Calculated properties

| Crystal | Space group | System | Functional | E$_{vac}$ − E$_{VBM}$ [eV] |
|---|---|---|---|---|
| O$_5$Rb$_3$Ta | #14 | (100) surface plane | DFT (r2SCAN) | 4.02 |